Simulation summary

Y2Se3 (C2/c) | SevenNet-0+D3(BJ) (machine-learned potential) | arithmetic mean of the Voigt and Reuss shear moduli 24.29 GPa | E_Hill 61.78 GPa | Poisson's ratio (Hill) 0.272 | polycrystalline longitudinal sound velocity 3.956 km/s | polycrystalline transverse sound velocity 2.215 km/s | elastic Debye temperature θD 242.2 K
Ga5InP6 (#25), neutral P on the Ga site (site 3 of 3), cell size N_atoms = 24 | HSE06 | calculated widest DOS gap near the Fermi level EF 0.354 eV | calculated energy of the lowest unoccupied state relative to the highest occupied state 0.144 eV | total magnetic moment per cell 0.000 μ_B | largest local spin magnetic moment μ_spin 0.000 μ_B